Calculated properties

Formula  System  Functional  Remark  Ground-state Bader charge of Ir [e]  Ir Bader charge (core-hole state, incl. hole charge) [e]
clean Ir(111) surface  surface Ir atom (bonded to H and 9 Ir; level with the adsorbate-free surface's top heavy atom; one of 2 alike) beside reacted SiH3(NMe2) (split into C2H6NSi (on Ir) and 3 × H (on Ir)), coverage = 0.98/nm2  r²SCAN on r²SCAN+rVV10 geometries  other products may be lower  -0.04  -0.19